With SCAN+rVV10, we obtain for AsRhTi (F-43m, No. 216) an orientationally averaged effective hole mass (harmonic average) of 0.530 m₀.

Calculations on SrCa2Te3 (Immm) with LDA (remark: doubtful) yield an electron effective mass of 0.32 m₀.

Calculations on Ba3MnO9Sn2 (P-3m1, No. 164) with HSE06 yield a calculated largest eigenvalue gap in the neighborhood of the Fermi level of 2.031 eV, a calculated energy of the lowest unoccupied state relative to the highest occupied state of 2.031 eV and a highest spin magnetic moment among all atomic sites of 2.766 Bohr magnetons.

Calculations on a neutral Ni-on-Pt antisite defect (NiPt) (site 2 of 4) in Ni3Pt4Si8Ti (Pm, No. 6) (32-atom supercell, referenced to the pure elements) with r2SCAN yield a defect formation enthalpy ΔHf of 0.6 eV.